formula  space group  case  functional  remark  result
an adatom of F on free-standing monolayer 1T-HfS2  -  -  r²SCAN+rVV10  a shallow level, mostly set by the cell's size; depends on the cell's size; one charge is never the lowest in HSE06 (negative U); such values missed their lab check  transition level above valence band (0/-1) 0.22 eV; transition level below conduction band (0/-1) 1.40 eV; transition level relative to the vacuum level (0/-1) -6.48 eV
an adatom of Al on free-standing monolayer 1T-ZrS2  -  -  r²SCAN+rVV10 + SOC  a shallow level, mostly set by the cell's size; depends on the cell's size; such values missed their lab check  transition level above valence band (+1/0) 1.28 eV; transition level below conduction band (+1/0) 0.21 eV; transition level relative to the vacuum level (+1/0) -5.48 eV
4H-SiC  P63mc  Y on Si's site, in its lowest form at each charge  DD-r²SCAN  the spin is unsure; not checked against measurements  transition level above valence band (+1/0) 0.40 eV; pressure coefficient of the transition level's height above the valence band (+1/0) 3 meV/GPa; pressure coefficient of the transition level's depth below the conduction band (+1/0) 0 meV/GPa
wurtzite GaN  -  point defect N_Ga, total spin moment of 1 μB in the +1 charge state and 0 μB in the 0 charge state  HISS  this method missed its lab check  transition level above valence band (+1/0) 2.21 eV; transition level below conduction band (+1/0) 1.85 eV